Crystal, Space group, Case, Method, Remark, Result
bulk GaAs (F-43m) in which 3.7% of the arsenic sites are occupied by sulfur (impurity density 8.1×10²⁰ cm⁻³), -, "neutral dopants arranged periodically, fixed undoped r2SCAN cell, without spin-orbit interaction", HSE06 on r²SCAN geometries, not checked against measurements, "band velocity relative to the undoped band's (corrected for the array's band folding, at the Fermi surface) 0.89; spectral weight kept by the unfolded band (at the Fermi surface) 80 %; share of the band on S (at the Fermi surface) 7.0 %; share of the band on the replaced atom before doping (at the Fermi surface) 1.4 %"
β-gallium(III) oxide, -, "point defect P_O, 3-fold O site (bonded to 2 tetrahedral Ga), q = -1, off-site P, without phonon–carrier scattering, defect density 1e20 cm⁻³, orientational average", HSE06 (partly with r²SCAN force constants) + T-matrix and Boltzmann transport, the same calculation in r2SCAN missed its lab check on dopants that give free carriers; the defect's scattering is probably a little low, lattice thermal conductivity at 300 K (free paths limited by boundaries to 20 nm) 4.72 W/(m K); lattice thermal conductivity at 300 K (free paths limited by boundaries to 100 nm) 7.10 W/(m K); lattice thermal conductivity at 300 K (free paths limited by boundaries to 1000 nm) 10.4 W/(m K)
CO2 on Rh(111) with 6.0 preadsorbed O atoms per nm², -, 1.01 nm² surface supercell, rev-vdW-DF2, -, net Bader charge on the adsorbate 0.00 e; work function change on adsorption -0.24 eV; highest harmonic wavenumber of the adsorbate 2323 cm-1
gas-phase dissociative ionization e⁻ + RuMe(CO)2 → RuMe(CO)⁺ + CO + 2 e⁻, -, -, CCSD(T)//ωB97X-D3(BJ), not checked against measurements, thermochemical threshold energy at 0 K 9.15 eV
"Cu (111), bare", -, "reaction C2H5O* + H2 → EtOH + H* at a full inhibitor layer of ethanol (bound by EtOH → C2H5O* + ½ H2; 4.7 per nm²), 10 Pa gas pressure, 1.48 nm² cell", transition-state theory on optB88-vdW//r²SCAN+rVV10, r2SCAN+rVV10 missed its lab check on layers' densities and losses, "log10 of the net rate per site in s⁻¹, ignoring competing reactions (150 °C) -3.5; log10 of the net rate per site in s⁻¹, ignoring competing reactions (250 °C) -2.3; log10 of the net rate per site in s⁻¹, ignoring competing reactions (350 °C) -1.5; log10 of the net rate per site in s⁻¹, ignoring competing reactions (450 °C) -0.9"
substitutional N at the O site in a-InGaZnO with In:Ga:Zn = 5:1:6, -, "at an O position whose bonds to In were 1.99, 2.19, 2.20 and 2.24 Å long before the defect was created", DD-PBE0, "a learned potential made the glass; not checked against measurements, and a related check on crystals missed; one site in one model", transition level below conduction band (+1/-1) 1.32 eV; transition level above valence band (+1/-1) 1.51 eV
"Si(111), with one H on each top Si atom", -, "band of the symmetric C-H stretch of CH3 bonded to N (3 modes per cell) at the reacting site after the step Si-H* + Hf(NEtMe)4 → Si-Hf(NEtMe)3* + HNEtMe, 1.2 nm² cell", rev-vdW-DF2, not checked against measurements; the product may have lower forms, "infrared intensity (per cell, field normal to the surface) 3.1 km/mol"
ferroelectric LiTaO3, R3c, La on Ta's site, r2SCAN meta-GGA, -, Bader charge of the La atom (defect charge +4) 2.20 e; Bader charge of the La atom (defect charge +2) 2.16 e; Bader charge of the La atom (defect charge -2) 2.14 e